Simulation summary

optB88-vdW run on BiSnInAu3 (space group R3, no. 146), sheared by +1.8% between the [11-20] and [1-100] axes finished: calculated bandgap = 0.00 eV
r2SCAN run on TlBa2RbI6 (space group R3, no. 146) finished: calculated bandgap = 4.37 eV
r2SCAN run on Cd2Mg4TeSe5 (space group P1, no. 1) finished: calculated bandgap = 2.25 eV
HSE06 run on Ti4AuC2S (space group P-6m2), on the lattice of V4AuC2S finished: calculated bandgap = 0.00 eV